ordered ScIn0.5Ga0.5O3 in #146 (ε_[0001] = -3%, uniaxial) was studied in DFT (PBEsol), where its mean transverse strain equals 0.787 %. ordered Si0.5Ge0.25Sn0.25 in #156 (ε_[0001] = +0.5%, uniaxial) was studied in DFT (r2SCAN), where its mean transverse strain equals -0.085 %. Within DFT (PBE), ordered Cd0.5Mg0.5S0.5Se0.5 in #156 (ε_[1-100] = +0.5%, uniaxial) is found to have a mean transverse strain of -0.170 %. tetragonal perovskite BTO (ε_[001] = +0.5%, uniaxial) was studied in DFT (PBEsol), where its mean transverse strain equals -0.108 %. Within DFT (PBE), AgAl in #166 (ε_[0001] = +0.8%, uniaxial) is found to have a mean transverse strain of -0.238 %. Within DFT (PBEsol), InGaNAs in #156 (ε_[0001] = -1.2%, uniaxial) is found to have a mean transverse strain of 0.301 %. Within DFT (PBE), Nb3V3As2 in #155 (ε_[11-20] = -0.8%, uniaxial) is found to have a mean transverse strain of 0.244 %. Within r2SCAN+D3(BJ), ordered W0.5Mo0.5SSe in #164 (ε_[1-100] = +1%, uniaxial) is found to have a mean transverse strain of -0.185 %. Within DFT (PBEsol), ilmenite-type manganese metastannate (ε_[1-100] = +1.5%, uniaxial) is found to have a mean transverse strain of -0.550 %. KCdSb in P4/nmm (-0.75% uniaxial strain along [110]) was studied in DFT (r2SCAN), where its mean transverse strain equals 0.217 %. ThCr2Si2-type BaNi2As2 (ε_[001] = -1%, uniaxial) was studied in DFT (PBE), where its mean transverse strain equals 0.334 %. Within DFT (PBEsol), ordered CdS0.25Se0.25Te0.5 in #156 (ε_[0001] = +2%, uniaxial) is found to have a mean transverse strain of -0.631 %. CdGePAs in R3m (-2% uniaxial strain along [0001]) was studied in DFT (PBEsol), where its mean transverse strain equals 0.645 %. δ-Al3Ni2 (ε_[0001] = +1.6%, uniaxial) was studied in DFT (PBE), where its mean transverse strain equals -0.288 %. Within DFT (PBE), h-magnesia (ε_[0001] = +2.25%, uniaxial) is found to have a mean transverse strain of -0.547 %. Within DFT (PBEsol), Zn3GaAlO6 in R3m (-1.5% uniaxial strain along [0001]) is found to have a mean transverse strain of 0.429 %. Within DFT-LDA, BaFe2S4 in #87 (ε_[001] = -1%, uniaxial) is found to have a mean transverse strain of 0.186 %. CaBe2As2 in P-3m1 (-2% uniaxial strain along [0001]) was studied in DFT (r2SCAN), where its mean transverse strain equals 0.377 %. HfTaS3Se in #156 (ε_[1-100] = -1.5%, uniaxial) was studied in PBE+D3(BJ), where its mean transverse strain equals 0.261 %. Within DFT (PBE), Li2HfWO6 in #146 (ε_[0001] = +1.2%, uniaxial) is found to have a mean transverse strain of -0.349 %. Within DFT (PBEsol), GdZnPO in #166 (ε_[1-100] = +1%, uniaxial) is found to have a mean transverse strain of -0.262 %. ordered W0.25Mo0.75 in #166 (ε_[1-100] = +1.2%, uniaxial) was studied in DFT (PBE), where its mean transverse strain equals -0.366 %. Within DFT (r2SCAN), MoB2 (molybdenum diboride) in #194 (ε_[1-100] = +1.5%, uniaxial) is found to have a mean transverse strain of -0.264 %. NbWAl10 in #148 (ε_[0001] = -2%, uniaxial) was studied in DFT (r2SCAN), where its mean transverse strain equals 0.465 %. TaMo2N3 in #187 (ε_[0001] = +1%, uniaxial) was studied in DFT (PBEsol), where its mean transverse strain equals -0.257 %. LiBaBi in #189 (ε_[0001] = -1%, uniaxial) was studied in DFT (PBE), where its mean transverse strain equals 0.352 %. Within DFT (PBE), YScAlN3 in P3m1 (-0.8% uniaxial strain along [1-100]) is found to have a mean transverse strain of 0.222 %. Within DFT (PBEsol), ZrGeO4 (zirconium germanate) in #88 (ε_[001] = +1.5%, uniaxial) is found to have a mean transverse strain of -0.341 %. MoSi7C8 in #160 (ε_[0001] = +0.5%, uniaxial) was studied in DFT (r2SCAN), where its mean transverse strain equals -0.054 %. TiMoSe4 in P-6m2 (+1% uniaxial strain along [0001]) was studied in PBE+D3(BJ), where its mean transverse strain equals -0.073 %. AuPbO2 in #194 (ε_[0001] = -1.6%, uniaxial) was studied in DFT (PBE), where its mean transverse strain equals 0.862 %. Within DFT (PBEsol), TaCr3Si4 in #146 (ε_[0001] = +1%, uniaxial) is found to have a mean transverse strain of -0.280 %.